First-principles data

* tetragonal Sr-122 (1 0 1) [I4/mmm, #139], 3.8 Å thick film: WC (remark: doubtful) electron affinity 4.1 eV